Simulation summary

Si–O scission in Si(OH)2F-OH by HF(aq), 3 further explicit waters, etchant at 1 mol/L, associative path by DLPNO-CCSD(T)/CBS//B3LYP-D4 plus ωB97M-V/SMD solvation (remark: this method missed its lab check) → Gibbs energy of the reactant complex relative to the separated reactants (25 °C) 20.6 kJ/mol, Gibbs energy of the first transition state relative to the separated reactants (Si-F forms and 2 H transfers, 25 °C) 48.9 kJ/mol, Gibbs energy of the first intermediate relative to the separated reactants (adduct, 25 °C) 28.9 kJ/mol, Gibbs energy of the second intermediate relative to the separated reactants (adduct, 25 °C) 13.7 kJ/mol, Gibbs energy of the third transition state relative to the separated reactants (Si-O breaks, 25 °C) 17.0 kJ/mol, Gibbs energy of the product complex relative to the separated reactants (25 °C) -1.7 kJ/mol
clean Mo(110) surface after uptake of 4.8 N atoms/nm², reaction N(g) → N(surface), 0.84 nm² cell by r2SCAN+rVV10 (remark: this method missed its lab check) → mean reaction energy (from zero up to this coverage) -6.82 eV
Ga2O3 in the amorphous state, Ga atom (bonded to 5 O; 3.44 Å from the defect) at an O vacancy holding two H (charge 0; as two H on metals; the missing O was bonded to 3 Ga; nearest metals Ga at 1.8 Å, Ga at 1.8 Å, Ga at 2.5 Å, Ga at 3.1 Å and Ga at 3.5 Å) by DFT (r2SCAN) (remark: such values missed their lab check; a learned potential made the glass) → quadrupole coupling C_Q of ⁷¹Ga 14.0 MHz, field-gradient asymmetry η 0.54
anatase titania (I4_1/amd, #141), B at an interstitial site (B_i), in the growth that favours it most, with chemical potentials relative to the elements of -0.57 eV for B by r2SCAN with HSE06 band edges (remark: a lower state may be missing; not checked against measurements) → formation energy with Fermi level at valence band top (charge +3) -9.78 eV, formation energy with Fermi level in mid gap -4.34 eV
clean (0001) face of Al2O3 in the alpha phase, surface Al atom (bonded to 3 O, and to F of the adsorbate; 0.6 Å above the adsorbate-free surface's top heavy atom) beside intact adsorbed WF6, coverage 0.73 per nm² by r2SCAN ΔSCF on r2SCAN+rVV10 geometries (remark: its lab check passed, but had no case like this; partly dissociated, with a bond stretched by over 18%; at best metastable, as a reacted form is lower; a bond of the surface opens) → core-level Al 2p3/2 binding-energy shift (relative to the substrate's own line) 0.76 eV, initial-state part of the Al 2p3/2 shift (relative to the substrate's own line) 0.27 eV, final-state (screening) part of the Al 2p3/2 shift (relative to the substrate's own line) 0.49 eV
Cl-terminated Si(111) (one Cl per surface Si atom), recoil ejection of SiCl from the surface, kick 50° from the outward normal at a random open azimuth to the group SiCl as a whole, which has 3 Si-Si bonds to the surface and whose Si lies 2.06 Å below the highest atom, 1.15 nm² cell at 0 K, one trajectory after a recoil of 8.811 eV by r2SCAN molecular dynamics → largest displacement in the slab (as the SiCl comes clear) 0.62 Å
dissociation of adsorbed Al(C2H5)3 into adsorbed Al(C2H5)2 and C2H5 on Al-terminated RuAl(100) with 15.8 preadsorbed O atoms per nm², 1.07 nm² cell by harmonic transition-state theory on rev-vdW-DF2 (remark: this method missed its lab check on clean surfaces' barriers; the surface itself rearranges; an adsorbed state may be short-lived; it may split as it lands; may include a further rebuilding of the surface; may be too fast, as any rise to the separated fragments isn't counted) → log10 of the forward rate constant in s⁻¹ (200 °C) 11.3, log10 of the forward rate constant in s⁻¹ (300 °C) 11.5, log10 of the forward rate constant in s⁻¹ (400 °C) 11.6
amorphous In-Ga-Zn oxide (In:Ga:Zn = 2:2:1), Ga atom (bonded to 4 O; to 5 O without the defect; 3.69 Å from the defect) at interstitial H (charge -1; as a hydroxyl; nearest metals Ga at 2.3 Å, In at 2.5 Å, In at 2.7 Å, In at 2.9 Å and Zn at 3.2 Å) by HSE06 on r2SCAN geometries (remark: such values missed their lab check; a learned potential made the glass; metals trap two of the electrons, and in HSE06 such forms are almost never as stable as charge +1) → quadrupole coupling C_Q of ⁷¹Ga -18.1 MHz
polar orthorhombic (Pca21) Hf0.5Zr0.5O2 with Ti on 6.25% of the cation sites, (001) film at -3% biaxial strain, one quasi-random Hf15Zr15Ti2O64 cell by r2SCAN+rVV10 → volume per cation site 31.88 Å³, mean polar displacement of the anions from their fluorite sites 0.314 Å, mean in-plane stress (positive if tensile) -15.4 GPa
Al substitution for Co at the Σ11 (113)[1-10] symmetric tilt GB in fluorite CoSi2, one solute atom per 0.94 nm² by DFT (r2SCAN) (remark: not checked against measurements) → segregation energy from a substitutional site in bulk CoSi2 (negative if bound) (most stable site) -0.89 eV
self-standing CeO2(111) film of 5 cationic layers derived from the bulk Fm-3m fluorite structure, with 7 H2O taken up on each face per 51 Å² cell by r2SCAN+rVV10 (remark: the same calculation in HSE06 missed its lab check; some molecules are loosely bound and turn easily; sensitive to the arrangement of H; the k-mesh can miss a band edge) → ionisation energy (from the bulk band edge, mean of both faces) 5.99 eV
the reaction AlH3Cl* → AlH2Cl* + H* on Ir(111) by harmonic transition-state theory on rev-vdW-DF2 (remark: this method missed its lab check on barriers; a bond is so stretched that an adsorbate may be little more than its pieces; no saddle was found on the path) → log10 of the forward rate constant in s⁻¹ (200 °C) 12.1, log10 of the forward rate constant in s⁻¹ (300 °C) 12.4, log10 of the forward rate constant in s⁻¹ (400 °C) 12.6, log10 of the backward rate constant in s⁻¹ (300 °C, per site at unit coverages) 12.3